Simulation summary

HSE06 gives Sc replacing La (Sc_La) in hexagonal lanthanum(III) oxide (net spin 1 μB at charge +1 and 0 μB at charge 0) (remark: such energies were too low in their lab check) a vertical photoluminescence energy for electron capture at charge +1 of 3.56 eV.

r2SCAN predicts that interstitial vanadium in hexagonal germanium oxide (in the lowest form on its migration path) (remark: a rival form or path lies close; the supercell may bias an open shell's anisotropy; not checked against measurements) has a minimum eigenvalue of the elastic dipole tensor P(q = +2), electron chemical potential at the VBM (positive for a defect that expands the host) of 0.4 eV, a middle of the three eigenvalues of the elastic dipole P, charge state q = +2, Fermi level pinned at the VBM, P > 0 for expansion of 2.9 eV and a P_max(q = +2, EF = E_VBM), largest eigenvalue of the elastic dipole tensor (positive = expansion) of 6.3 eV.

r2SCAN ΔSCF gives an O atom (neighbours Zn at 1.88 Å (which has 3 O), Zn at 1.99 Å (4 O), In at 2.22 Å (5 O), In at 2.39 Å (6 O); 2.98 Å from the defect) at an O vacancy (charge +2; the missing O was bonded to 1 Ga and 2 Zn; nearest metals Zn at 2.1 Å, Zn at 2.3 Å, Ga at 2.9 Å, Zn at 3.1 Å and Zn at 3.2 Å) in amorphous 1:1:4 indium-gallium-zinc oxide (remark: not checked against measurements; a learned potential made the glass; without the cell's charged background, about 0.2 eV higher per unit of positive charge) a ΔEB(O 1s) with respect to the pristine-film O average of 0.26 eV.

optB88-vdW//rev-vdW-DF2 predicts that the cyclo-C(CH3)(O)CHCCCH adsorption structure on Rh(100) (remark: the same calculation in rev-vdW-DF2 missed its lab check) has an E_f [CH4(g)/H2O(g)/H2(g) reference] of 6.22 eV.

HSE06 gives complex of one oxygen vacancy and 2 hydrogen atoms near the a-HfO2/a-SiO2 interface (2.0 Å into the amorphous HfO2 from interface 1) (remark: one site in one model; the defect moves or rebonds away from this site; a lower structure may be missing; the passivant doesn't stay bonded at the defect; an unsure charge correction; not checked against measurements) a total binding energy with respect to 2 isolated H atoms (positive = stable), Fermi level at the a-HfO2 valence band edge of 9.75 eV.

r2SCAN with HSE06 band edges predicts that vanadium replacing Mg in MgZn3Se4 (space group P-43m) (an ordered alloy) (remark: such peaks were too low in GaN; this method missed its lab check on levels) has a photoluminescence peak energy for radiative recombination of a valence-band hole with the defect in charge state 0 of 1.25 eV.

LAK on r2SCAN geometries predicts that Si3Ge (P-4m2) doped with boron to 1.9×10²⁰ cm⁻³ (0.521% of the silicon sites) (ordered alloy, periodic array of neutral dopants, site beside 4 Si, at the undoped r2SCAN lattice, site symmetry -42m, no spin-orbit coupling) (remark: not checked against measurements; another form is close in energy, and other methods may prefer it) has an energy of the VBM above the Fermi level for the undoped host at the same hole concentration, assuming rigid bands of 0.120 eV and a Fermi-level DOS of the undoped crystal in the rigid-band approximation (RBA) at the same hole density p of 2.6e+21 per eV per cm³.

PBEsol ΔSCF on r2SCAN geometries gives Te on Cd's site in zinc-blende CdTe (space group F-43m) (charge 0, atom: Te with 3 Cd at 2.76 Å, 2.8 Å from the defect) (remark: such values missed their lab check, which had only other elements) a Te 3d XPS chemical shift relative to the defect-free host of -0.56 eV.